Calculated properties

We ran r²SCAN+rVV10 on rhombohedral Au2Bi4Ni [No. 166] and found that its unscreened Drude ħω_p is 6.02 eV, its position of the lowest plasmon resonance is 12.97 eV, its localized surface plasmon resonance quality factor −ε_1/ε_2 at 633 nm is 0.61, its solar-weighted absorptance of an optically thick sample is 26 %, its VLT (10 nm film) is 17 % and its spectral width of the hyperbolic regime is 0.00 eV.
When LaPtAu4 [R3m] is calculated with r2SCAN meta-GGA, the unscreened Drude ħω_p is 3.97 eV, the smallest principal value of unscreened ħω_p is 3.34 eV, the position of the lowest plasmon resonance is 9.84 eV, the localized surface plasmon resonance quality factor −ε_1/ε_2 at 633 nm is 0.16, the solar-weighted absorptance of an optically thick sample is 44 % and the VLT (10 nm film) is 26 %.
When orthorhombic NiRu2Ta3 [No. 65] is calculated with r2SCAN meta-GGA, the unscreened Drude ħω_p is 2.90 eV, the smallest principal value of unscreened ħω_p is 2.10 eV, the position of the lowest plasmon resonance is 22.15 eV, the solar-weighted absorptance of an optically thick sample is 42 %, the VLT (10 nm film) is 19 % and the spectral width of the hyperbolic regime is 0.00 eV.
When orthorhombic Al4CuIrSr2 [No. 38] is calculated with r2SCAN meta-GGA, the unscreened Drude ħω_p is 3.71 eV, the smallest principal value of unscreened ħω_p is 3.05 eV, the position of the lowest plasmon resonance is 13.17 eV, the localized surface plasmon resonance quality factor −ε_1/ε_2 at 633 nm is 0.53, the solar-weighted absorptance of an optically thick sample is 41 % and the VLT (10 nm film) is 43 %.
When rhombohedral Au4CaCuZn2 [No. 166] is calculated with r2SCAN meta-GGA, the unscreened Drude ħω_p is 6.18 eV, the smallest principal value of unscreened ħω_p is 4.10 eV, the position of the lowest plasmon resonance is 11.04 eV, the localized surface plasmon resonance quality factor −ε_1/ε_2 at 633 nm is 1.2, the solar-weighted absorptance of an optically thick sample is 25 % and the VLT (10 nm film) is 32 %.
When CaLaGa [Cmcm] is calculated with r2SCAN meta-GGA, the unscreened Drude ħω_p is 1.97 eV, the smallest principal value of unscreened ħω_p is 1.40 eV, the position of the lowest plasmon resonance is 11.08 eV, the localized surface plasmon resonance quality factor −ε_1/ε_2 at 633 nm is 0.11, the solar-weighted absorptance of an optically thick sample is 47 % and the VLT (10 nm film) is 32 %.
We ran r2SCAN meta-GGA on Y2Ru2In [Immm] and found that its unscreened Drude ħω_p is 3.76 eV, its smallest principal value of unscreened ħω_p is 3.02 eV, its position of the lowest plasmon resonance is 13.00 eV, its solar-weighted absorptance of an optically thick sample is 43 %, its VLT (10 nm film) is 24 % and its spectral width of the hyperbolic regime is 0.00 eV.
When VMoP2 [P-3m1] is calculated with r2SCAN meta-GGA, the unscreened Drude ħω_p is 4.01 eV, the smallest principal value of unscreened ħω_p is 3.63 eV, the position of the lowest plasmon resonance is 22.24 eV, the solar-weighted absorptance of an optically thick sample is 44 %, the VLT (10 nm film) is 22 % and the spectral width of the hyperbolic regime is 0.00 eV.
We ran r2SCAN meta-GGA on monoclinic Ge4Ni2SnY4 [No. 12] and found that its unscreened Drude ħω_p is 2.34 eV, its smallest principal value of unscreened ħω_p is 1.99 eV, its position of the lowest plasmon resonance is 15.27 eV, its solar-weighted absorptance of an optically thick sample is 47 %, its VLT (10 nm film) is 25 % and its spectral width of the hyperbolic regime is 0.00 eV.
We ran r2SCAN meta-GGA on tetragonal AuBa4Mg3 [No. 123] and found that its unscreened Drude ħω_p is 3.78 eV, its smallest principal value of unscreened ħω_p is 3.69 eV, its position of the lowest plasmon resonance is 8.26 eV, its localized surface plasmon resonance quality factor −ε_1/ε_2 at 633 nm is 0.03, its solar-weighted absorptance of an optically thick sample is 43 % and its VLT (10 nm film) is 36 %.
When monoclinic Al8Ir2Zn [No. 12] is calculated with r2SCAN meta-GGA, the unscreened Drude ħω_p is 4.15 eV, the smallest principal value of unscreened ħω_p is 3.70 eV, the position of the lowest plasmon resonance is 18.46 eV, the solar-weighted absorptance of an optically thick sample is 43 %, the VLT (10 nm film) is 17 % and the spectral width of the hyperbolic regime is 0.00 eV.
We ran r2SCAN meta-GGA on orthorhombic AgPt4Zn8 [No. 25] and found that its unscreened Drude ħω_p is 5.74 eV, its smallest principal value of unscreened ħω_p is 4.52 eV, its position of the lowest plasmon resonance is 13.20 eV, its localized surface plasmon resonance quality factor −ε_1/ε_2 at 633 nm is 0.65, its solar-weighted absorptance of an optically thick sample is 33 % and its VLT (10 nm film) is 31 %.
Experiment gives CoSi2 (Fm-3m) a plasma energy of 5.8 eV (optical). We ran r2SCAN meta-GGA on fluorite-type CoSi2 and found that its unscreened Drude ħω_p is 6.55 eV, its position of the lowest plasmon resonance is 21.20 eV, its solar-weighted absorptance of an optically thick sample is 42 %, its VLT (10 nm film) is 60 % and its average interband ε₂ between 800 and 2500 nm is 14.
We ran r2SCAN meta-GGA on CaMgZn [P4/nmm] and found that its unscreened Drude ħω_p is 5.58 eV, its smallest principal value of unscreened ħω_p is 3.60 eV, its position of the lowest plasmon resonance is 10.67 eV, its localized surface plasmon resonance quality factor −ε_1/ε_2 at 633 nm is 1.5, its solar-weighted absorptance of an optically thick sample is 24 % and its VLT (10 nm film) is 40 %.
We ran r2SCAN meta-GGA on cubic AlGd3O [No. 221] and found that its unscreened Drude ħω_p is 1.77 eV, its position of the lowest plasmon resonance is 9.22 eV, its localized surface plasmon resonance quality factor −ε_1/ε_2 at 633 nm is 0.32, its solar-weighted absorptance of an optically thick sample is 44 %, its VLT (10 nm film) is 26 % and its average interband ε₂ between 800 and 2500 nm is 30.
We ran r2SCAN meta-GGA on orthorhombic GaPd8Te2 [No. 71] and found that its unscreened Drude ħω_p is 3.15 eV, its smallest principal value of unscreened ħω_p is 2.74 eV, its localized surface plasmon resonance quality factor −ε_1/ε_2 at 633 nm is 0.19, its solar-weighted absorptance of an optically thick sample is 41 %, its VLT (10 nm film) is 25 % and its spectral width of the hyperbolic regime is 0.00 eV.